{"compound": "SiO2-on-silicon system with (001) substrate orientation", "system": "Si atom (bonded to 4 Si at 2.34 to 2.37 Å; 4.4 Å from the defect's centre; 2.4 Å into the Si from the interface) at P on Si's site with added H (charge 0; 3.2 Å into the Si from the interface) in a stack", "method": "HSE06 hybrid DFT", "remark": "one small model of the interface", "IAO atomic charge of silicon in the electronic ground state [e]": -0.17}
{"compound": "HfO2/SiO2 bilayer on (001)-oriented Si0.75Ge0.25 epitaxially strained to the Si lattice", "system": "Si atom (bonded to 1 H at 1.47 Å, 2 Si at 2.34 to 2.35 Å and 1 Ge at 2.39 Å; bonded to the added H; 1.5 Å into the Si0.75Ge0.25 from the Si0.75Ge0.25/SiO2 interface at the channel's upper face) at a Si vacancy with added 4 H (charge 0; 3.0 Å into the Si0.75Ge0.25 from the Si0.75Ge0.25/SiO2 interface at the channel's upper face) in a stack", "method": "HSE06 hybrid DFT", "remark": "one small model of the interface; the alloy is an ordered stand-in", "IAO atomic charge of silicon in the electronic ground state [e]": -0.05}
{"compound": "SiO2 on 4H-SiC(11-20)", "system": "added Si atom (bonded to 3 C at 1.88 to 1.95 Å and 1 Si at 2.58 Å; 2.6 Å into the 4H-SiC from the interface) at Si on C's site (charge +2; 2.6 Å into the 4H-SiC from the interface) in a stack", "method": "HSE06 hybrid DFT", "remark": "one small model of the interface; includes a wider rearrangement of the stack; atoms move off their sites", "IAO atomic charge of silicon in the electronic ground state [e]": 0.72}
{"compound": "1L MoS2 covered by amorphous SiO2", "system": "Si atom (bonded to 4 O at 1.58 to 1.80 Å; 2.7 Å from the defect's centre; 3.8 Å into the amorphous SiO2 from the interface) at an O vacancy (charge +2; 1.8 Å into the amorphous SiO2 from the interface) in a stack", "method": "HSE06 on HSE06+D3(BJ) geometries", "remark": "one small model of the interface; includes a wider rearrangement of the stack", "IAO atomic charge of silicon in the electronic ground state [e]": 1.83}
{"compound": "SiO2 on strained Si0.75Ge0.25(110) lattice-matched in plane to Si", "system": "Si atom (bonded to 1 H at 1.60 Å, 1 O at 1.63 Å and 2 Si at 2.33 to 2.34 Å; bonded to the added H; 0.4 Å into the Si0.75Ge0.25 from the interface) at interstitial H (charge +1; 1.4 Å into the Si0.75Ge0.25 from the interface) in a stack", "method": "HSE06 hybrid DFT", "remark": "one small model of the interface", "IAO atomic charge of silicon in the electronic ground state [e]": 0.75}
{"compound": "ZrO2/SiO2 on Si(001)", "system": "Si atom (bonded to 1 H at 1.58 Å and 3 Si at 2.35 to 2.39 Å; bonded to the added H; 1.9 Å into the Si from the Si/SiO2 interface at the channel's upper face) at interstitial H (charge +1; 0.9 Å into the Si from the Si/SiO2 interface at the channel's upper face) in a stack", "method": "HSE06 hybrid DFT", "remark": "one small model of the interface", "IAO atomic charge of silicon in the electronic ground state [e]": 0.12}
{"compound": "HfO2 on Si(001)", "system": "Si atom (bonded to 2 O at 1.61 to 1.76 Å and 2 Si at 2.33 to 2.35 Å; 2.4 Å from the defect's centre; 0.5 Å into the Si from the interface) at an O vacancy with added H (charge +3; 0.5 Å into the amorphous HfO2 from the interface) in a stack", "method": "HSE06 hybrid DFT", "remark": "one small model of the interface; includes a wider rearrangement of the stack; atoms move off their sites; the passivant doesn't stay bonded at the defect", "IAO atomic charge of silicon in the electronic ground state [e]": 0.99}